Calculated properties

F on O's site next to a vacancy of O in alpha-quartz SiO2 [P3221] (charge -1, atom: Si with 3 O at 1.68 to 1.75 Å, 1 F at 1.72 Å and 1 Si at 2.37 Å, 1.2 Å from the defect) was studied in r²SCAN ΔSCF (remark: such values missed their lab check; the frozen core may make Si's shifts 10 to 20% too large), where its core-level Si 2p binding-energy shift (relative to the perfect crystal) equals -2.01 eV, its initial-state part of the Si 2p shift (relative to the perfect crystal) equals -1.47 eV and its final-state (screening) part of the Si 2p shift (relative to the perfect crystal) equals -0.54 eV.